Simulation summary

[r²SCAN] strontium palladium rhodium oxide (Sr2PdRhO6) in C2/m: energy above hull = 39 meV/atom, cohesive energy = 4.72 eV/atom, density = 6.49 g/cm³
[r2SCAN+rVV10] BiIn2Se4I in Pnma: electrons per atom (filled shells, Se 4p) = 4.5, band centre from the valence band top (filled shells, Se 4p) = -1.88 eV, electrons per atom (filled shells, I 5p) = 5.2, band centre from the valence band top (filled shells, I 5p) = -1.76 eV